Sc₉HfAl₂ [P4/mmm], Va_{Sc}× defect (site 1 of 4), periodic cell with 24 atoms / r²SCAN-L / electronic density of states near the Fermi level (within about 0.4 eV) 1.364 states/eV per atom